1. GeO8Si2Sn (P1), -0.5% isotropic strain within the (001) plane: HSE06@PBE computed lowest direct band-gap energy E_dir 4.893 eV
2. Mo3Se2Te6W (P-6m2), [11-20], [1-100] shear strain component = +1.12%: PBE0@PBE computed lowest direct band-gap energy E_dir 1.769 eV
3. GeSi (Cm), uniaxially strained by +3% along [100]: HSE06@PBE computed lowest direct band-gap energy E_dir 0.762 eV
4. corundum-type indium(III) oxide (R-3c): r2SCAN+D4 computed lowest direct band-gap energy E_dir 1.817 eV [expt.: In2O3 (Ia-3): band gap 2.6 eV]